Simulation summary

crystal, case, functional, remark, oxygen–gallium bond length [angstrom], length of the O-Si bond to the adsorbed species [angstrom]
amorphous InGaZnO4 bearing 6.9 OH groups per square nanometer, "surface O atom (bonded to Ga, and to Si of the adsorbate; 0.4 Å below the adsorbate-free surface's top heavy atom; one of 2 alike) beside the adsorbed product of the step O-H* + O-SiHCl2* → (O)2SiHCl* + HCl (earlier: SiHCl3 binds at O-H and loses Cl as HCl), 0.86 nm⁻² coverage", r2SCAN+rVV10, "one small patch, and a learned potential made the glass; the surface is metastable, as it has a lower form; the product may have lower forms", 1.83, 1.61